DFT results

Crystal; Case; Functional; Remark; Result
addition reaction Rh(acac)(g) + H2S(g) → RhH(acac)(SH)(g); acac: acetylacetonate; transition-state theory with Eckart tunneling on ωB97M-V//ωB97X-D3(BJ); "this method missed its lab check on rates; in ωB97M-V at 300 °C it's limited by collisions, so only an upper bound; a ground state's spin is unsure; needs a change of spin, so may be far slower; overstated, as the saddle lies below the reactants; may be far slower at low pressure"; "log10 of the ratio of the singlet-path reaction rate to the collision rate at 100 °C in the high-pressure limit 0.0; log10 of the ratio of the singlet-path reaction rate to the collision rate at 200 °C in the high-pressure limit 0.0; log10 of the ratio of the singlet-path reaction rate to the collision rate at 300 °C in the high-pressure limit 0.0; log10 of the ratio of the singlet-path reaction rate to the collision rate at 400 °C in the high-pressure limit 0.0"
gas-phase reaction Rh(hfac)(CO) + H2O → RhH(hfac)(OH)(CO); hfac: hexafluoroacetylacetonate; transition-state theory with Eckart tunneling on ωB97M-V//ωB97X-D3(BJ); "this method missed its lab check on rates; may be far slower at low pressure"; "log10(k_∞/k_coll) at 100 °C -7.4; log10(k_∞/k_coll) at 200 °C -6.9; log10(k_∞/k_coll) at 300 °C -6.5; log10(k_∞/k_coll) at 400 °C -6.2"
protolytic elimination of HBr from TaBr5 + H2O2 to form Ta(OOH)Br4 in the gas phase; -; transition-state theory with Eckart tunneling on ωB97M-V//ωB97X-D3(BJ); this method missed its lab check on rates; "log10(k_∞/k_coll) at 100 °C -6.9; log10(k_∞/k_coll) at 200 °C -6.5; log10(k_∞/k_coll) at 300 °C -6.2; log10(k_∞/k_coll) at 400 °C -5.9"
gas-phase formation of TaHBr4 and SiBr(CH3)3 from TaBr5 and SiH(CH3)3 via ligand exchange; -; transition-state theory with Eckart tunneling on ωB97M-V//ωB97X-D3(BJ); not checked against measurements; "log10(k_∞/k_coll) at 100 °C -11.3; log10(k_∞/k_coll) at 200 °C -10.1; log10(k_∞/k_coll) at 300 °C -9.3; log10(k_∞/k_coll) at 400 °C -8.8"
the gas-phase abstraction Al(CH3CH(CH3)O)(CH3)2 + CF3 → Al(CH3CH(CH2)O)(CH3)2 + CHF3; -; transition-state theory with Eckart tunneling on ωB97M-V//ωB97X-D3(BJ); -; "log10(k_∞/k_coll) at 100 °C -8.7; log10(k_∞/k_coll) at 200 °C -8.2; log10(k_∞/k_coll) at 300 °C -7.8; log10(k_∞/k_coll) at 400 °C -7.5"
gas-phase reaction Mo(MeCp)(CO)(NO) + SiF(OH)(OSiH3)2 → MoH(OSiF(OSiH3)2)(MeCp)(CO)(NO); "second reactant: a molecular model of a silanol beside a fluoride; surface modeled: silica"; transition-state theory with Eckart tunneling on ωB97M-V//ωB97X-D3(BJ); "not checked against measurements; overstated, as the saddle lies below the reactants"; "log10(k_∞/k_coll) at 100 °C -4.6; log10(k_∞/k_coll) at 200 °C -5.4; log10(k_∞/k_coll) at 300 °C -5.9; log10(k_∞/k_coll) at 400 °C -6.3"
the gas-phase protolysis MoF5 + HN(CH3)2 → Mo(N(CH3)2)F4 + HF; -; transition-state theory with Eckart tunneling on ωB97M-V//ωB97X-D3(BJ); "this method missed its lab check on rates; overstated, as the saddle lies below the reactants"; "log10(k_∞/k_coll) at 100 °C -4.2; log10(k_∞/k_coll) at 200 °C -4.5; log10(k_∞/k_coll) at 300 °C -4.7; log10(k_∞/k_coll) at 400 °C -4.7"
gas-phase abstraction Co(acac)2 + Cl → Co(CH3C(O)CHC(CH2)O)(acac) + HCl; acac: acetylacetonate; transition-state theory with Eckart tunneling on ωB97M-V//ωB97X-D3(BJ); not checked against measurements; "log10(k_∞/k_coll) at 100 °C -1.3; log10(k_∞/k_coll) at 200 °C -1.5; log10(k_∞/k_coll) at 300 °C -1.7; log10(k_∞/k_coll) at 400 °C -1.7"
gas-phase ligand exchange SiH2(CH3)2 + SiH4 → SiH3CH3 + SiH3CH3; -; transition-state theory with Eckart tunneling on ωB97M-V//ωB97X-D3(BJ); not checked against measurements; "log10(k_∞/k_coll) at 100 °C -45.0; log10(k_∞/k_coll) at 200 °C -36.4; log10(k_∞/k_coll) at 300 °C -30.8; log10(k_∞/k_coll) at 400 °C -26.8"
gas-phase ligand exchange Ru(acac)2(CO)2 + Al(CH3)3 → Ru(acac)(CH3)(CO)2 + Al(acac)(CH3)2; acac: acetylacetonate; transition-state theory with Eckart tunneling on ωB97M-V//ωB97X-D3(BJ) (ωB97X-V for some structures); not checked against measurements; "log10(k_∞/k_coll) at 100 °C -8.9; log10(k_∞/k_coll) at 200 °C -8.3; log10(k_∞/k_coll) at 300 °C -7.9; log10(k_∞/k_coll) at 400 °C -7.6"
the gas-phase protolysis SiH(N(CH3)2)3 + HBr → SiBr(N(CH3)2)3 + H2; -; transition-state theory with Eckart tunneling on ωB97M-V//ωB97X-D3(BJ); this method missed its lab check on rates; "log10(k_∞/k_coll) at 100 °C -17.5; log10(k_∞/k_coll) at 200 °C -14.6; log10(k_∞/k_coll) at 300 °C -12.7; log10(k_∞/k_coll) at 400 °C -11.3"
gas-phase ligand exchange Rh(Me-amd)(CO)2 + Zn(C2H5)2 → Rh(C2H5)(CO)2 + Zn(Me-amd)(C2H5); Me-amd: N,N'-dimethylacetamidinate; transition-state theory with Eckart tunneling on ωB97M-V//ωB97X-D3(BJ); "not checked against measurements; overstated, as the saddle lies below the reactants"; "log10(k_∞/k_coll) at 100 °C -6.8; log10(k_∞/k_coll) at 200 °C -6.9; log10(k_∞/k_coll) at 300 °C -6.9; log10(k_∞/k_coll) at 400 °C -6.9"
protolytic elimination of HF from ReF6 + N2H4 to form Re(NH2NH)F5 in the gas phase; -; transition-state theory with Eckart tunneling on ωB97M-V//ωB97X-D3(BJ); "this method missed its lab check on rates; strong spin-orbit coupling is left out"; "log10(k_∞/k_coll) at 100 °C -7.9; log10(k_∞/k_coll) at 200 °C -7.5; log10(k_∞/k_coll) at 300 °C -7.3; log10(k_∞/k_coll) at 400 °C -7.1"
protolytic elimination of HCl from WO2ClF + HF to form WO2F2 in the gas phase; -; transition-state theory with Eckart tunneling on ωB97M-V//ωB97X-D3(BJ); this method missed its lab check on rates; "log10(k_∞/k_coll) at 100 °C -8.8; log10(k_∞/k_coll) at 200 °C -7.9; log10(k_∞/k_coll) at 300 °C -7.3; log10(k_∞/k_coll) at 400 °C -6.9"
the gas-phase protolysis ZrF4 + HBr → ZrBrF3 + HF; -; transition-state theory with Eckart tunneling on ωB97M-V//ωB97X-D3(BJ); this method missed its lab check on rates; "log10(k_∞/k_coll) at 100 °C -6.1; log10(k_∞/k_coll) at 200 °C -5.5; log10(k_∞/k_coll) at 300 °C -5.1; log10(k_∞/k_coll) at 400 °C -4.8"
gas-phase protolysis Sc(acac)3 + HCl → Sc(acac)2Cl + Hacac; Hacac: acetylacetone (enol), acac: acetylacetonate; transition-state theory with Eckart tunneling on ωB97M-V//ωB97X-D3(BJ); this method missed its lab check on rates; "log10(k_∞/k_coll) at 100 °C -5.8; log10(k_∞/k_coll) at 200 °C -5.6; log10(k_∞/k_coll) at 300 °C -5.5; log10(k_∞/k_coll) at 400 °C -5.4"
protolytic elimination of HCl from Hf(OH)3Cl + H2O to form Hf(OH)4 in the gas phase; -; transition-state theory with Eckart tunneling on ωB97M-V//ωB97X-D3(BJ); this method missed its lab check on rates; "log10(k_∞/k_coll) at 100 °C -7.3; log10(k_∞/k_coll) at 200 °C -6.6; log10(k_∞/k_coll) at 300 °C -6.2; log10(k_∞/k_coll) at 400 °C -5.8"
gas-phase formation of RuOF3I and SiH2FI from RuOF4 and SiH2I2 via ligand exchange; -; transition-state theory with Eckart tunneling on ωB97M-V//ωB97X-D3(BJ); not checked against measurements; "log10(k_∞/k_coll) at 100 °C -9.1; log10(k_∞/k_coll) at 200 °C -8.3; log10(k_∞/k_coll) at 300 °C -7.8; log10(k_∞/k_coll) at 400 °C -7.4"
protolytic elimination of HF from SiF4 + CH3CH2OH to form SiF3OCH2CH3 in the gas phase; -; transition-state theory with Eckart tunneling on ωB97M-V//ωB97X-D3(BJ); this method missed its lab check on rates; "log10(k_∞/k_coll) at 100 °C -14.7; log10(k_∞/k_coll) at 200 °C -12.7; log10(k_∞/k_coll) at 300 °C -11.4; log10(k_∞/k_coll) at 400 °C -10.4"
protolytic elimination of CH4 from Al(CH3O)(CH3)Cl + CH3OH to form Al(CH3O)2Cl in the gas phase; -; transition-state theory with Eckart tunneling on ωB97M-V//ωB97X-D3(BJ); "this method missed its lab check on rates; overstated, as the saddle lies below the reactants"; "log10(k_∞/k_coll) at 100 °C -4.0; log10(k_∞/k_coll) at 200 °C -4.3; log10(k_∞/k_coll) at 300 °C -4.5; log10(k_∞/k_coll) at 400 °C -4.6"
the gas-phase protolysis Pt(CH3)3Cp + PH3 → Pt(CH3)2(PH2)Cp + CH4; -; transition-state theory with Eckart tunneling on ωB97M-V//ωB97X-D3(BJ); this method missed its lab check on rates; "log10(k_∞/k_coll) at 100 °C -29.6; log10(k_∞/k_coll) at 200 °C -24.4; log10(k_∞/k_coll) at 300 °C -20.9; log10(k_∞/k_coll) at 400 °C -18.4"
the gas-phase protolysis Mo(OH)F5 + H2O → Mo(OH)2F4 + HF; -; transition-state theory with Eckart tunneling on ωB97M-V//ωB97X-D3(BJ); this method missed its lab check on rates; "log10(k_∞/k_coll) at 100 °C -12.7; log10(k_∞/k_coll) at 200 °C -11.2; log10(k_∞/k_coll) at 300 °C -10.2; log10(k_∞/k_coll) at 400 °C -9.5"
gas-phase reaction Hf(CH3)2Cp2 + Si(NH2)4 → Hf(CH3)2(NH2)Cp + Si(NH2)3(cyclo[CHCHCHCHCH]); "second reactant: a molecular model of an amino group; surface modeled: silicon nitride"; transition-state theory with Eckart tunneling on ωB97M-V//ωB97X-D3(BJ); "not checked against measurements; another of the model's groups binds in the highest saddle, which may lie too low; a lower saddle may exist"; "log10(k_∞/k_coll) at 100 °C -26.2; log10(k_∞/k_coll) at 200 °C -22.2; log10(k_∞/k_coll) at 300 °C -19.5; log10(k_∞/k_coll) at 400 °C -17.7"
the gas-phase oxidative addition CoCl2 + CH3OH → CoH(CH3O)Cl2; -; transition-state theory with Eckart tunneling on ωB97M-V//ωB97X-D3(BJ); "this method missed its lab check on rates; needs a change of spin, so may be far slower; may be far slower at low pressure; a path in another spin may be far faster"; "log10 of the reaction probability per collision (100 °C, doublet path, high-pressure limit) -41.7; log10 of the reaction probability per collision (200 °C, doublet path, high-pressure limit) -33.8; log10 of the reaction probability per collision (300 °C, doublet path, high-pressure limit) -28.6; log10 of the reaction probability per collision (400 °C, doublet path, high-pressure limit) -24.9"
gas-phase ligand exchange Ta(N(CH3)2)5 + AlH(CH3)2 → TaH(N(CH3)2)4 + Al(N(CH3)2)(CH3)2; -; transition-state theory with Eckart tunneling on ωB97M-V//ωB97X-D3(BJ); "not checked against measurements; in ωB97M-V at 300 °C it's limited by collisions, so only an upper bound; overstated, as the saddle lies below the reactants"; "log10(k_∞/k_coll) at 100 °C 0.0; log10(k_∞/k_coll) at 200 °C 0.0; log10(k_∞/k_coll) at 300 °C 0.0; log10(k_∞/k_coll) at 400 °C 0.0"
the gas-phase protolysis BBr3 + PH3 → BBr2PH2 + HBr; -; transition-state theory with Eckart tunneling on ωB97M-V//ωB97X-D3(BJ); this method missed its lab check on rates; "log10(k_∞/k_coll) at 100 °C -19.7; log10(k_∞/k_coll) at 200 °C -16.4; log10(k_∞/k_coll) at 300 °C -14.1; log10(k_∞/k_coll) at 400 °C -12.5"
gas-phase CH3CH2I activation by RhCl3 through oxidative addition to yield Rh(C2H5)Cl3I; -; transition-state theory with Eckart tunneling on ωB97M-V//ωB97X-D3(BJ); "this method missed its lab check on rates; a ground state's spin is unsure; needs a change of spin, so may be far slower; another path, which needs no crossing of spins, may set the rate; may be far slower at low pressure; backside and radical paths weren't searched"; "log_10 P_r (reaction probability per collision, triplet path, HPL, 100 °C) -10.8; log_10 P_r (reaction probability per collision, triplet path, HPL, 200 °C) -9.5; log_10 P_r (reaction probability per collision, triplet path, HPL, 300 °C) -8.6; log_10 P_r (reaction probability per collision, triplet path, HPL, 400 °C) -8.0"
gas-phase reaction Rh(C2H4)2(acac) + HBr → RhH(C2H4)2(acac)Br; acac: acetylacetonate; transition-state theory with Eckart tunneling on ωB97M-V//ωB97X-D3(BJ); "this method missed its lab check on rates; part of the path wasn't followed, so the barrier may be higher; may be far slower at low pressure"; "log10(k_∞/k_coll) at 100 °C -9.3; log10(k_∞/k_coll) at 200 °C -8.2; log10(k_∞/k_coll) at 300 °C -7.5; log10(k_∞/k_coll) at 400 °C -6.9"
the gas-phase protolysis SiH(N(CH3)2)3 + PH3 → CH3N(CH3)SiH(PH2)N(CH3)CH3 + HN(CH3)2; -; transition-state theory with Eckart tunneling on ωB97M-V//ωB97X-D3(BJ); this method missed its lab check on rates; "log10(k_∞/k_coll) at 100 °C -24.9; log10(k_∞/k_coll) at 200 °C -20.6; log10(k_∞/k_coll) at 300 °C -17.8; log10(k_∞/k_coll) at 400 °C -15.8"
gas-phase protolysis Pt(CH3)3Cp + N2H4 → Pt(NH2NH)(CH3)2Cp + CH4; -; transition-state theory with Eckart tunneling on ωB97M-V//ωB97X-D3(BJ); this method missed its lab check on rates; "log10(k_∞/k_coll) at 100 °C -30.4; log10(k_∞/k_coll) at 200 °C -25.4; log10(k_∞/k_coll) at 300 °C -22.0; log10(k_∞/k_coll) at 400 °C -19.5"